Computed values

Within MS1, the (100) face of NiPd3 (space group No. 139) (7.6 Å thick layer) is found to have a density of states within about 0.2 eV of the Fermi level of 0.912 states/eV per atom, a spin polarisation near the Fermi level of -45.87 % and a largest spin moment on one atom of 1.356 μB. Within r²SCAN+rVV10, a nanosheet of SnNiTiS3 (space group No. 11) (1L nanosheet) is found to have a mean distance to the nearest neighbour of 2.348 Å, a height between the outermost atoms of 5.735 Å, a lattice constant a of 3.473 Å and a lattice constant b of 9.583 Å. Within GGA-PBEsol, a neutral Sr vacancy (site 2 of 2) in Sr4MoVO8 (space group Cmmm) (28-atom cell) (remark: doubtful) is found to have a spin polarisation near the Fermi level of 45.37 % and a net spin moment of the cell of 2.338 μB. The (100) face of NiVGe (space group No. 11) (10.9 Å thick layer) was studied in GGA-PBEsol, where its work function equals 4.34 eV. Within PET-OMat-S (machine-learned potential), the (100) face of Pt2CoHf (space group No. 139) (3.9 Å thick layer) is found to have a surface energy of 2.02 J/m². Within optB88-vdW, the point defect Sn_As in Sc5As4S (space group No. 87) (site fraction 1/16) is found to have a density of states within about 0.4 eV of the Fermi level of 0.232 states/eV per atom. The neutral point defect V_As (site 3 of 5) in ordered In0.125Al0.875P0.375As0.625 (space group No. 8) (48-atom supercell, elemental reference states) was studied in r²SCAN, where its formation energy equals 4.63 eV. Ag3Pt2Sc2Hf (space group No. 38) was studied in r²SCAN-L, where its density of states within about 0.4 eV of the Fermi level equals 0.581 states/eV per atom and its energy of mixing from Sc3Pt2Ag3 and Hf3Pt2Ag3 in the P-62m structure equals -4.461 meV/atom. The point defect P_N (next to 1 N) in WBaN3 (space group No. 12) (site fraction 1/18) was studied in GGA-PBEsol, where its substitution energy equals 0.46 eV. Within r²SCAN+SOC, the point defect Sn_Al (next to 4 Sb) in Al3In4As2Sb5 (space group No. 8) (site fraction 1/9) (remark: doubtful: it includes the strain energy of another functional's geometry) is found to have a substitution energy of 1.12 eV. The (100) face of Cu2BaP2 (space group No. 129) (4.2 Å thick layer) was studied in HSE06, where its density of states within about 0.2 eV of the Fermi level equals 0.304 states/eV per atom. Within PET-MAD-S 1.6 (machine-learned potential), Sc4P3S (space group No. 65) is found to have a bulk modulus of 93 GPa. Within HSEsol, a neutral Al vacancy (site 2 of 3) in Ti2Cu3Al3 (space group Pmmm) (32-atom cell) is found to have a density of states within about 0.4 eV of the Fermi level of 0.538 states/eV per atom. The (100) face of Rb4OBr2 (space group No. 139) (8.1 Å thick layer) was studied in optPBE-vdW, where its electron affinity equals 2.33 eV. The (010) face of Bi2CaO4 (space group No. 43) (14.9 Å thick layer) was studied in r²SCAN (remark: doubtful: it includes the strain energy of another functional's geometry), where its surface energy equals 0.51 J/m². ordered ZnS0.4Se0.2Te0.4 (space group No. 119) was studied in r²SCAN+rVV10, where its formation energy equals -0.74 eV per atom.